We ran DFT-PBEsol on AgIn4 (C2/m) and found that its calculated energy band gap is 0.00 eV.
When PbSiP2 (R3m) is calculated with GW (G0W0@PBE), the calculated energy band gap is 0.49 eV.